Computed values

1. Sc4PdGa3 [Pmm2], Nb substituting for Sc (next to 7 Ga), 1 in 16: r²SCAN+SOC density of electronic states g(E) within roughly 0.4 eV on either side of the Fermi level 0.703 states/eV per atom
2. Hf2Zr2S7Te [#6], Ta(Zr) defect (next to 4 S and 2 Te), 1/4 substitution: r²SCAN+D3(BJ) density of electronic states g(E) within roughly 0.4 eV on either side of the Fermi level 0.254 states/eV per atom